First-principles data

- Ga2SeTe2 (No. 44), +1.5% uniaxial strain along [100]: TASK (remark: doubtful) hole effective mass (harmonic mean over directions) 0.559 m₀
- C6HI2N3O6 (No. 5), at 1.5 GPa: PBEsol+D3(BJ) (remark: doubtful) hole effective mass (harmonic mean over directions) 2.420 m₀
- C9H7As3 (No. 2), at 4 GPa: rVV10 volume 10.9 A^3/atom
- Ru3V (No. 139): r2SCAN meta-GGA volume 13.5 A^3/atom